First-principles data

According to HSE06 on r2SCAN geometries, an O atom (bonded to 3 In and 1 Ga; 3.84 Å from the defect) at interstitial H (charge -1; as H on metal; nearest metals Ga at 1.6 Å, In at 2.1 Å, Ga at 2.9 Å, Ga at 3.3 Å and Ga at 3.7 Å) in amorphous multicomponent oxide with In, Ga and Zn cations in a mole ratio of 2:1:1 (remark: such values missed their lab check; a learned potential made the glass; usually not the lowest form at this charge; includes a lasting rearrangement of the glass) has a quadrupole coupling C_Q of ¹⁷O of 2.89 MHz.

According to PBEsol, Tiᵢ in HfSiO₄ (I4₁/amd) (at the energy minimum of the migration path) (remark: the supercell may bias an open shell's anisotropy; not checked against measurements) has a lowest principal value of the elastic dipole (positive if it expands the crystal) (charge +2, Fermi level at the valence band top) of 9.5 eV, a middle principal value of the elastic dipole (positive if it expands the crystal) (charge +2, Fermi level at the valence band top) of 10.9 eV and a highest principal value of the elastic dipole (positive if it expands the crystal) (charge +2, Fermi level at the valence band top) of 23.8 eV.

At the r2SCAN+rVV10 level, the reaction Al-O + CH3OH → Al-OCH3 + H-O of one molecule with one Al-O bond in Al₂O₃ in the amorphous state (reaction at one typical 1.91 Å bond, where the attacked Al has 5 O ligands and the departing O binds 4 Al at 91°, 92° and 156° to that bond) (remark: this method missed its lab check on reaction energies; a learned potential made the glass; other bonds change too; the search is unsure in glasses with a metal; the attacked bond doesn't fully break; includes a lasting rearrangement of the glass) shows a free energy of reaction (each gas at 1 bar, 25 °C) of 4.09 eV, a free energy of reaction (each gas at 1 bar, 400 °C) of 4.88 eV and a free energy of reaction (each gas at 1 bar, 900 °C) of 5.90 eV.

At the HSE06 on r2SCAN+rVV10 geometries level, 4H-type GdAlO₃ (fully relaxed) (remark: not checked against measurements; the 4H hexagonal cell's phonons weren't tested) shows an energy relative to the perovskite phase of 525.2 meV per formula unit.

According to r2SCAN + T-matrix and Boltzmann transport, Cuᵢ in c-BN (q = -1, n_def = 1 × 10²⁰ cm⁻³, no scattering by free carriers) (remark: this method missed its lab check on dopants that give free carriers; the defect's scattering is probably a little low) has a mean phonon-defect scattering rate (3 THz) of 1.5 ns⁻¹, a mean phonon-defect scattering rate (4 THz) of 8.3 ns⁻¹, a mean phonon-defect scattering rate (6 THz) of 410 ns⁻¹, a mean phonon-defect scattering rate (8 THz) of 190 ns⁻¹, a mean phonon-defect scattering rate (12 THz) of 200 ns⁻¹ and a mean phonon-defect scattering rate (16 THz) of 190 ns⁻¹.

At the PBEsol ΔSCF on r2SCAN+rVV10 geometries level, an F atom (bonded to C) of intact adsorbed CF on p(2×2)-O/Ir(111) (0.25 ML, fcc hollow) (coverage 0.98 × 10¹⁴ cm⁻²) (remark: its lab check passed, but had no case like this; at best metastable, as a reacted form is lower; a bond of the surface opens) shows a core-level F 1s binding energy (from the Fermi level, calibrated to one measured line) of 686.09 eV.

At the transition-state theory on r2SCAN+rVV10 level, the reaction Si2H6(g) + H* → SiH3* + SiH4(g) (exchange with a surface group; the molecule's Si atom gives one of its own H atoms to the leaving group, and takes the surface's) at a surface Ge atom on hydrogen-terminated Ge(110) surface (1.36 nm² surface cell) (remark: not checked against measurements) shows a log10 of the rate of crossing the barrier in s⁻¹ (from the gas at 1 Torr, per free site, 300 °C) of -10.4, a log10 of the rate of crossing the barrier in s⁻¹ (from the gas at 1 Torr, per free site, 400 °C) of -8.4, a log10 of the rate of crossing the barrier in s⁻¹ (from the gas at 1 Torr, per free site, 500 °C) of -6.9, a log10 of the rate constant of crossing the barrier in s⁻¹ (from the adsorbed state, 300 °C) of -2.0, a log10 of the rate constant of crossing the barrier in s⁻¹ (from the adsorbed state, 400 °C) of 0.2 and a log10 of the rate constant of crossing the barrier in s⁻¹ (from the adsorbed state, 500 °C) of 1.8.

According to harmonic transition-state theory on RPBE//rev-vdW-DF2, the N(CH₃)₂* → CH₃NCH₂* + H* step on the Si-terminated PtSi(011) slab (axes b < a < c) has a log10 of the forward rate constant in s⁻¹ (200 °C) of 4.2, a log10 of the forward rate constant in s⁻¹ (300 °C) of 5.5, a log10 of the forward rate constant in s⁻¹ (400 °C) of 6.5 and a log10 of the backward rate constant in s⁻¹ (300 °C, per site at unit coverages) of 5.6.

At the detailed balance with unit sticking on r2SCAN+rVV10//rev-vdW-DF2 level, RuCl3 adsorbed on Ru/Si-terminated CsCl-type RuSi(110) (remark: the same calculation in rev-vdW-DF2 missed its lab check on binding energies) shows a log10 of the desorption rate constant in s⁻¹ (200 °C) of -24.9, a log10 of the desorption rate constant in s⁻¹ (300 °C) of -17.2 and a log10 of the desorption rate constant in s⁻¹ (400 °C) of -11.9.

At the rev-vdW-DF2 level, an interstitial fluorine impurity just beneath the (111) face of copper (weakest-bound F at 9.9 atoms/nm² (5/cell), most stable site at 2.15–4.3 Å depth, others still adsorbed) (remark: this method missed its lab check on pure metals; a host atom moved far off its site; metastable, as a structure with a displaced host atom lies lower) shows an energy relative to F on the surface of 2.19 eV.

At the r²SCAN level, a Ga atom (bonded to 4 O at 1.82 to 1.90 Å) in Ga₂O₃ in the amorphous state (defect-free, melt-quenched sample 3) (remark: such values missed their lab check; a learned potential made the glass) shows a quadrupole coupling C_Q of ⁷¹Ga of -16.3 MHz and a field-gradient asymmetry η of 0.36.

According to HSE06 + Boltzmann transport with a constant mean free path, BiAuLi₂ (F4̄3m) (structure optimized with r2SCAN) (remark: the same calculation in r2SCAN missed its lab check; the lattice has imaginary phonons at 295 K in one or more functionals) has an ordinary weak-field Hall coefficient at 295 K (negative if electron-like) of -10.7 ×10⁻¹⁰ m³/C.

At the HSE06-D3(BJ)//r2SCAN+rVV10 level, RuO4 adsorbed on bare amorphous HfO2 (1.19 nm² cell) (remark: not checked against measurements; one patch of a glass that a learned potential made) shows a molecular adsorption energy (negative if bound) of -1.25 eV.

At the harmonic transition-state theory on r2SCAN+rVV10//rev-vdW-DF2 level, the bond scission of adsorbed CH₂CHCHCH₂O that gives CH₂CHCHCH₂* and O* on ruthenium (101̄5) (remark: the same calculation in rev-vdW-DF2 missed its lab check on barriers) shows a log10 of the forward rate constant in s⁻¹ (200 °C) of 4.2, a log10 of the forward rate constant in s⁻¹ (300 °C) of 5.8, a log10 of the forward rate constant in s⁻¹ (400 °C) of 7.0 and a log10 of the backward rate constant in s⁻¹ (300 °C, per site at unit coverages) of -6.7.

According to detailed balance with unit sticking on r2SCAN+rVV10//rev-vdW-DF2, Al(C₂H₅)F₂ on the Al-terminated (110) surface of Al₃Ta (remark: the same calculation in rev-vdW-DF2 missed its lab check on binding energies) has a log10 of the desorption rate constant in s⁻¹ (200 °C) of -7.4, a log10 of the desorption rate constant in s⁻¹ (300 °C) of -2.9 and a log10 of the desorption rate constant in s⁻¹ (400 °C) of 0.1.

According to HSE06, Se_O in c-In₂O₃ (remark: the host's gap may be too narrow) has a transition level above valence band (+4/+2) of 1.13 eV, a transition level below conduction band (+4/+2) of 1.48 eV, a transition level above valence band (+2/0) of 1.68 eV and a transition level below conduction band (+2/0) of 0.93 eV.